Calculated properties

1. AsBiLi6 in P-6m2, no. 187: DFT (PBEsol) C33 80.39 GPa, C44 16.75 GPa, Poisson's ratio νH in the Hill approximation 0.184, longitudinal acoustic velocity (polycrystalline average) 4.115 km/s, polycrystalline transverse sound velocity 2.561 km/s, θD^el 319.8 K
2. AgAl6Ba in P4/mmm, no. 123: DFT (PBEsol) C33 127.3 GPa, C44 36.17 GPa, Poisson's ratio νH in the Hill approximation 0.275, longitudinal acoustic velocity (polycrystalline average) 5.245 km/s, polycrystalline transverse sound velocity 2.923 km/s, θD^el 350.9 K
3. Sc3Cu4Si2 in P-62m: DFT (PBEsol) C33 184.7 GPa, C44 91.21 GPa, Poisson's ratio νH in the Hill approximation 0.265, longitudinal acoustic velocity (polycrystalline average) 6.233 km/s, polycrystalline transverse sound velocity 3.525 km/s, θD^el 472.6 K
4. Mg3IrAu2 in P4/mmm: vdW-DF-cx C33 124.0 GPa, C44 77.20 GPa, Poisson's ratio νH in the Hill approximation 0.312, longitudinal acoustic velocity (polycrystalline average) 4.005 km/s, polycrystalline transverse sound velocity 2.093 km/s, θD^el 273.8 K